First-principles data

Formula  Functional  Result
O₂ on O(1/4 ML)/Ru(1 ML)/Pt(111)  BEEF-vdW (Quantum ESPRESSO)  O2 dissociation barrier 0.00 eV; O2 dissociative adsorption energy -4.75 eV; work function before O2 arrives 5.52 eV
Ru (112̄3) GB + B interstitial (site #1)  PET-MAD (a learned potential)  segregation energy per defect -2.15 eV; boundary energy 0.377 J/m²; excess volume 0.434 Å
Σ17(530) iridium grain boundary  LDA (CP2K, on a learned potential's structure)  specific resistance 0.5592 fΩ m²
Ga substituting for Si in the amorphous Ti₀.₅₀(Si,Ge)0.50 film of a contact to Si₀.₅Ge₀.₅ (sample 7, site 11, 7 Ti and 2 Si neighbors)  PET-MAD (a learned potential, unrelaxed)  segregation energy from the bulk 0.295 eV
oxygen on a monolayer of Ir on Pd on Cu(111) at +4.2% strain  the mean of r2SCAN and BEEF-vdW  O adsorption energy at 1/4 ML -2.02 eV; O adsorption energy from 1/4 to 1/2 ML -1.30 eV; O adsorption energy from 1/2 to 1 ML 0.229 eV; change in work function at 1/4 ML 0.27 eV; upright O vibration at 1/4 ML 551 cm⁻¹; energy of swapping the top two layers under oxygen 0.28 eV/atom
the reaction of HF with F2Si in an H-capped Si2O2 ring  MP2 (PySCF)  barrier 0.486 eV; reaction energy -1.679 eV
substitutional As at the Ge site with 8 Ti and 1 Si neighbours (site 7) in the amorphous layer of the a-Ti₀.₆₂(Si,Ge)0.38/Si₀.₅Ge₀.₅ contact (sample 1)  r2SCAN (our DFT code, unrelaxed)  segregation energy from the bulk -1.29 eV; shift of the electron barrier -0.00606 eV
Σ3(112) grain boundary in W with substitutional Si at the tight site (2-fold supercell)  r2SCAN (VASP, on a learned potential's structure, mesh ang: 45)  segregation energy per defect -0.405 eV; boundary energy 0.613 J/m²
oxygen on a monolayer of Re on Re on Nb(110)  PET-MAD (a learned potential)  O adsorption energy at 1/4 ML -5.34 eV; O adsorption energy from 1/4 to 1/2 ML -4.65 eV; O adsorption energy from 1/2 to 1 ML -3.77 eV; upright O vibration at 1/4 ML 426 cm⁻¹
silicon diffusion via Si⁰-Si²⁺-O at the +1.0% strained SiO₂/Si(001) interface (model A, entry 4, Si-Si bond length 2.37 Å, Si-O-Si bond angle 126°)  PET-MAD (a learned potential)  formation energy relative to the atom in crystalline Si 4.17 eV; migration barrier 0.1 eV
Ru (202̄1) GB + S interstitial (site #3)  LDA (CP2K, unrelaxed, basis: double-ζ polarised)  specific resistance 0.5473 fΩ m²
interstitial In in the amorphous film of an a-Ti₀.₅₀Si₀.₅₀/Si contact (site 1, 1 Ti and 8 Si neighbors, sample 25)  a tunnelling model on r2SCAN (VASP, relaxed, spin orbit: False)  log10 of the contact resistivity in Ω cm² -8.73
the insertion of SiH(NH2) into H3Ge-F  r2SCAN (PySCF)  binding energy of the complex 13.07 kJ/mol; insertion barrier -6.64 kJ/mol; reaction energy -269.72 kJ/mol
S for Si in the film (site 2, with 4 Si as neighbours) at a contact of amorphous Ti0.50Si0.50 on Si, sample 18  HSE06+SOC  segregation energy from the bulk -1.35 eV; shift of the electron barrier -0.854 eV
N hopping along Ge(for Si¹⁺)-B(for O)-Ge(for Si³⁺) at a Si(001)/SiO2 interface, model B (across 31: Si-O-Si 167°) at +10.0% strain  DFT-HSE06  energy change in the hop -0.589 eV; migration barrier 2.15 eV
atomic oxygen on a +4% strained Ag(111) surface  PET-MAD (a learned potential)  O adsorption energy at 1/4 ML -1.64 eV; O adsorption energy from 1/4 to 1/2 ML -0.499 eV; O adsorption energy from 1/2 to 1 ML 0.864 eV; upright O vibration at 1/4 ML 313 cm⁻¹